First-principles data

TiZrSb₂ (space group P2₁, No. 4)
functional: MS-PBEl
DOS near EF (about ±0.2 eV): 0.477 states/eV per atom

Pt₄W(110) (space group I4/m, No. 87), 4.4 Å thick
functional: DFT-PBEsol
DOS near EF (about ±0.2 eV): 1.097 states/eV per atom

MgZn6Ga2 (space group Immm)
functional: r2SCAN+D3(BJ)
DOS near EF (about ±0.2 eV): 0.298 states/eV per atom

Hf3Si2 (space group P4/mbm)
functional: DFT-PBEsol
DOS near EF (about ±0.2 eV): 0.708 states/eV per atom

ruthenium diboride(100) (space group Pmmn, No. 59), 18.5 Å thick
functional: DFT-PBEsol
DOS near EF (about ±0.2 eV): 0.246 states/eV per atom

NiSrSi₂(101̄0) (space group R3̄m, No. 166), 4.5 Å thick
functional: DFT-PBEsol
remark: doubtful
DOS near EF (about ±0.2 eV): 0.546 states/eV per atom

GaPd₂CaGe(100) (space group P4/nmm, No. 129), 8.3 Å thick
functional: DFT-r2SCAN
DOS near EF (about ±0.2 eV): 0.521 states/eV per atom

PtLa₂Ba (space group R3̄m, No. 166)
functional: r2SCAN+SOC
DOS near EF (about ±0.2 eV): 1.401 states/eV per atom
mean magnitude of the group velocity on the Fermi surface: 1.594 10⁵ m/s

Ga₄CoRh₂La(112̄0) (space group R3̄m, No. 166), 10.4 Å thick
functional: DFT-PBEsol
DOS near EF (about ±0.2 eV): 0.596 states/eV per atom

MoW₂TaP₄(112̄0) (space group P6̄m2, No. 187), 4.8 Å thick
functional: DFT-PBEsol
DOS near EF (about ±0.2 eV): 0.380 states/eV per atom

Ti3Co2Cu3 (space group P-62m)
functional: DFT-r2SCAN
DOS near EF (about ±0.2 eV): 0.573 states/eV per atom

Al₃Ga₈(100) (space group C2/m, No. 12), 8.5 Å thick
functional: r2SCAN+SOC
remark: doubtful: the cells may differ in a second way, such as a distortion that only some of them made, so their differences needn't come from the stated change
DOS near EF (about ±0.2 eV): 0.312 states/eV per atom